When the etch step *Al + *OH + HF(g) + HF(g) → *Al-F + HF(g) + H2O(g) (HF turning OH into H2O, with a second HF as the proton's relay) on α-Al2O3(0001) hydroxylated to a bridging OH coverage of 15.3 nm⁻² (in-plane supercell area: 1.37 nm2) is calculated with rev-vdW-DF2//r2SCAN+rVV10 (remark: not checked against measurements; a surface atom is also pulled from its site), the energy of reaction between the separated reactants and the separated products is 1.41 eV and the energy of the adsorbed product state with respect to the separated reactants is -0.58 eV.